Task: estimate the rev-vdW-DF2 result for Sc2SbSe in P-6m2 (remark: doubtful: it includes the strain energy of another functional's geometry).
Answer: ΔH_f -1.3 eV/atom

Q: What does BLYP give for Sc4SbTeSe2 in P2/m (remark: doubtful: it includes the strain energy of another functional's geometry)?
A: The ΔH_f is -1.3 eV/atom.

Q: What does SOGGA give for InY3Mg2 in P-3m1, no. 164?
A: The ΔH_f is -0.3 eV/atom.

Q: What does GGA-PBEsol give for SrRhO6At in P312?
A: The ΔH_f is -1.3 eV/atom.

Task: estimate the r²SCAN result for BiYBa in I4/mmm, no. 139.
Answer: ΔH_f -0.9 eV/atom

Task: estimate the MS-PBEl result for monoclinic fergusonite lutetium orthoniobate (remark: doubtful: it includes the strain energy of another functional's geometry).
Answer: ΔH_f -3.1 eV/atom

Q: What does HSE give for PtFeTi2Sb2 in I-42d, no. 122?
A: The ΔH_f is -0.6 eV/atom.

Task: estimate the HSE result for Ti4RuAlN2 in P-6m2 (remark: doubtful: it includes the strain energy of another functional's geometry).
Answer: ΔH_f -1.2 eV/atom

Task: estimate the r²SCAN result for In3Al2GaSb6 in P31m.
Answer: ΔH_f -0.2 eV/atom

Task: estimate the MACE-MPA-0 (machine-learned potential) result for Mo10W in C2/m, no. 12.
Answer: ΔH_f 0.0 eV/atom

Q: What does OFR2 give for ordered Ba1.5Sr1.5GeO in R-3m, no. 166?
A: The ΔH_f is -1.4 eV/atom.

Task: estimate the SevenNet-l3i5 (machine-learned potential) result for Cu5NiPt4 in C2/m, no. 12.
Answer: ΔH_f -0.1 eV/atom

Task: estimate the optPBE-vdW result for RhCoSb4 in Pc, no. 7 (remark: doubtful: it includes the strain energy of another functional's geometry).
Answer: ΔH_f -0.3 eV/atom

Task: estimate the PET-MAD-S 1.6 (machine-learned potential) result for BiSnCuTe3 in P2_1/m, no. 11.
Answer: ΔH_f -0.2 eV/atom

Q: What does GGA-PBEsol give for RuLaAsO in P4/nmm, no. 129?
A: The ΔH_f is -1.9 eV/atom.

Q: What does r²SCAN give for TiLi2K2Se4 in C222, no. 21?
A: The ΔH_f is -1.5 eV/atom.

Task: estimate the GGA-PBEsol result for PtLaAs in I4_1md, no. 109.
Answer: ΔH_f -1.3 eV/atom

Task: estimate the LDA result for Al3CuY3Si2 in P-62m, no. 189 (remark: doubtful: it includes the strain energy of another functional's geometry).
Answer: ΔH_f -0.7 eV/atom

Task: estimate the GGA-PBEsol result for MnMg13 in C2/m, no. 12 (remark: not the ground state).
Answer: ΔH_f 0.1 eV/atom

Task: estimate the HSE result for Rh2MoTi3 in P-3m1, no. 164 (remark: doubtful: it includes the strain energy of another functional's geometry).
Answer: ΔH_f -0.8 eV/atom

Q: What does GGA-PBEsol give for ordered ZrAuAl0.25Ga0.75 in P-43m, no. 215?
A: The ΔH_f is -0.6 eV/atom.

Task: estimate the LDA result for PtTeSe4 in C2/m, no. 12 (remark: doubtful: it includes the strain energy of another functional's geometry).
Answer: ΔH_f -0.1 eV/atom

Q: What does HSE give for SrSbO2Cl in P2_1/m, no. 11?
A: The ΔH_f is -2.1 eV/atom.

Task: estimate the LDA result for Ni2PdCoFe4 in I4mm, no. 107 (remark: doubtful: it includes the strain energy of another functional's geometry).
Answer: ΔH_f 0.0 eV/atom

Q: What does HSE give for Ni2AlP in P21/c (remark: doubtful: it includes the strain energy of another functional's geometry)?
A: The ΔH_f is -0.6 eV/atom.

Q: What does AM05 give for CoGa2 in Fddd (remark: doubtful: it includes the strain energy of another functional's geometry)?
A: The ΔH_f is -0.3 eV/atom.

Task: estimate the GGA-PBEsol result for Ag2HPO4 in P3112.
Answer: ΔH_f -1.3 eV/atom

Q: What does HSE give for HfZr3N4O2 in Amm2?
A: The ΔH_f is -2.3 eV/atom.

Task: estimate the r2SCAN+rVV10 result for TaSe2 in R-3m (remark: doubtful: it includes the strain energy of another functional's geometry).
Answer: ΔH_f -0.9 eV/atom

Task: estimate the GGA-PBEsol result for OsFrF6 in R-3, no. 148.
Answer: ΔH_f -2.2 eV/atom

Q: What does HSE give for HfTa3C2 in P-3m1?
A: The ΔH_f is -0.8 eV/atom.

Task: estimate the PET-OMAD-S (machine-learned potential) result for Ca4MgAg in P4/mmm.
Answer: ΔH_f -0.1 eV/atom